rev-vdW-DF2//r2SCAN+rVV10 gives MoO2Cl2 adsorbed on a full inhibitor layer of aniline (bound by aniline + OH* → C6H6N* + H2O; 3.9 per nm²) on amorphous Ta2O5 with 4.7 OH/nm² (1.27 nm² surface unit cell) (remark: not checked against measurements; one patch of a glass that a learned potential made; the slab has a lower form) an adsorption energy for molecular (undissociated) adsorption, negative if favorable of -0.44 eV.
r2SCAN+rVV10 gives (benzene)(1,3-cyclohexadiene)ruthenium adsorbed on a full inhibitor layer of aniline (bound by aniline → C6H6N* + ½ H2; 4.5 per nm²) on clean TiN(100) surface (1.78 nm² surface unit cell) (remark: not checked against measurements) an adsorption energy for molecular (undissociated) adsorption, negative if favorable of -0.58 eV.
optB88-vdW//r2SCAN+rVV10 gives WF6 adsorbed on amorphous HfO2 with 6.7 OH/nm² (1.19 nm² surface unit cell) (remark: not checked against measurements; includes a rearrangement of the surface; one patch of a glass that a learned potential made) an adsorption energy for molecular (undissociated) adsorption, negative if favorable of -2.18 eV.
optB88-vdW//r2SCAN+rVV10 predicts that MoCl5 adsorbed on a full inhibitor layer of p-toluidine (bound by toluidine → C7H8N* + ½ H2; 2.0 per nm²) on bare Mo(110) (1.54 nm² cell) (remark: not checked against measurements; the adsorbed precursor is ionized, so this holds only at about one per cell) has an adsorption energy for molecular (undissociated) adsorption, negative if favorable of -2.83 eV.
rev-vdW-DF2//r2SCAN+rVV10 predicts that WF6 adsorbed on a full inhibitor layer of acetic acid (bound by AcOH + NH2* → C2H3O2* + NH3; 4.3 per nm²), less one molecule per cell, on amorphous Si3N4 surface with 4.3 NH2 nm⁻² and 4.3 NH nm⁻² (1.16 nm² surface unit cell) (remark: not checked against measurements; one patch of a glass that a learned potential made; the slab has a lower form) has an adsorption energy for molecular (undissociated) adsorption, negative if favorable of -0.48 eV.
r2SCAN+rVV10 gives RuO4 adsorbed on a full inhibitor layer of trimethylamine (bound by NMe3 → C3H8N* + ½ H2; 3.2 per nm²), less one molecule per cell, on bare Ru(0001) (1.57 nm² cell) (remark: not checked against measurements) an adsorption energy for molecular (undissociated) adsorption, negative if favorable of -4.82 eV.
HSE06-D3(BJ)//r2SCAN+rVV10 gives imidazole adsorbed on amorphous Al2O3 with 7.2 OH/nm² (1.11 nm² surface unit cell) (remark: not checked against measurements; one patch of a glass that a learned potential made; the slab has a lower form) an adsorption energy for molecular (undissociated) adsorption, negative if favorable of -1.52 eV.
r2SCAN+rVV10 gives H2O adsorbed on a full inhibitor layer of ethanol (bound by EtOH → C2H5O* + ½ H2; 6.7 per nm²) on bare W(110) (1.48 nm² cell) (remark: this method missed its lab check on layers' densities and losses; includes a rearrangement of the surface) an adsorption energy for molecular (undissociated) adsorption, negative if favorable of -0.53 eV.
r2SCAN+rVV10 gives MoCl5 adsorbed on methylated a-SiO2 (SiOCH model) with 2.8 Si-CH3 and 1.4 OH per nm² (1.45 nm² surface unit cell) (remark: not checked against measurements; one patch of a glass that a learned potential made; the slab may have a lower form) an adsorption energy for molecular (undissociated) adsorption, negative if favorable of -0.80 eV.
r2SCAN+rVV10 gives Hf(NO3)4 adsorbed on Cu2O(100) with 5.6 bridging OH per nm² (a model of copper's native oxide) (1.43 nm² cell) (remark: not checked against measurements) an adsorption energy for molecular (undissociated) adsorption, negative if favorable of -1.90 eV.
rev-vdW-DF2//r2SCAN+rVV10 predicts that tricarbonyl(2,3-dimethylbutadiene)ruthenium adsorbed on a full inhibitor layer of pyridine (bound by pyridine → C5H4N* + ½ H2; 4.7 per nm²) on clean Cu(111) surface (1.48 nm² surface unit cell) (remark: not checked against measurements) has an adsorption energy for molecular (undissociated) adsorption, negative if favorable of -0.44 eV.
r2SCAN+rVV10 predicts that bis(tert-butylimido)bis(dimethylamido)molybdenum adsorbed on amorphous WO3 with 4.1 OH per nm² (a model of tungsten's native oxide) (1.46 nm² cell) (remark: not checked against measurements; one patch of a glass that a learned potential made) has an adsorption energy for molecular (undissociated) adsorption, negative if favorable of -1.53 eV.
ωB97M-V//r2SCAN+rVV10 gives TiCl4 adsorbed on amorphous TiO2 with 4.1 OH/nm² (1.46 nm² surface unit cell) (remark: not checked against measurements; one patch of a glass that a learned potential made; the adsorbed molecule has a nearly broken bond) an adsorption energy for molecular (undissociated) adsorption, negative if favorable of -1.59 eV.
optB88-vdW//r2SCAN+rVV10 predicts that MoCl5 adsorbed on a full inhibitor layer of acetylacetone (enol) (bound by Hacac → C5H7O2* + H*; 2.6 per nm²) on bare TiSi2 (C54) (001) (1.57 nm² surface unit cell) (remark: not checked against measurements; the adsorbed precursor is ionized, so this holds only at about one per cell; the slab has a lower form) has an adsorption energy for molecular (undissociated) adsorption, negative if favorable of -2.06 eV.
optB88-vdW//r2SCAN+rVV10 gives MoF6 adsorbed on disordered RuO2 layer on Ru(0001), with 3.8 OH per nm² (a model of ruthenium's native oxide) (1.57 nm² cell) (remark: not checked against measurements; a structure isn't fully relaxed; its electronic state is in doubt; one patch of a glass that a learned potential made; the reference surface relaxed to a lower form) an adsorption energy for molecular (undissociated) adsorption, negative if favorable of -1.35 eV.
rev-vdW-DF2//r2SCAN+rVV10 predicts that acetic acid adsorbed on NH2/NH3-terminated AlN(0001), with NH2 on 3/4 and NH3 on 1/4 of the topmost Al atoms (1.00 nm² surface unit cell) (remark: not checked against measurements; the polar slab has an unscreened field) has an adsorption energy for molecular (undissociated) adsorption, negative if favorable of -0.54 eV.
HSE06-D3(BJ)//r2SCAN+rVV10 gives tricarbonyl(trimethylenemethane)ruthenium adsorbed on a full inhibitor layer of bis(dimethylamino)dimethylsilane (bound by SiMe2(NMe2)2 + H* → SiC4H12N* + C2H7N; 2.3 per nm²) on hydroxylated monoclinic ZrO2(-111), with 4.5 bridging OH per nm² (1.33 nm² cell) (remark: not checked against measurements; the reference layer relaxed to a lower form) an adsorption energy for molecular (undissociated) adsorption, negative if favorable of -0.42 eV.
HSE06-D3(BJ)//r2SCAN+rVV10 predicts that H2O adsorbed on a full inhibitor layer of aniline (bound by aniline + OH* → C6H6N* + H2O; 3.6 per nm²) on w-CoO(0001) with a bridging OH density of 5.7 × 10¹⁴ cm⁻² (Co native oxide model) (1.40 nm² surface unit cell) (remark: r2SCAN+rVV10 missed its lab check on layers' densities and losses; includes a rearrangement of the surface) has an adsorption energy for molecular (undissociated) adsorption, negative if favorable of -0.90 eV.
optB88-vdW//r2SCAN+rVV10 predicts that HfCl4 adsorbed on a full inhibitor layer of (dimethylamino)trimethylsilane (bound by SiMe3(NMe2) + H* → SiC3H9* + C2H7N; 2.7 per nm²), less one molecule per cell, on amorphous MoO3 with 4.1 OH per nm² (a model of molybdenum's native oxide) (1.46 nm² cell) (remark: not checked against measurements; one patch of a glass that a learned potential made) has an adsorption energy for molecular (undissociated) adsorption, negative if favorable of -1.28 eV.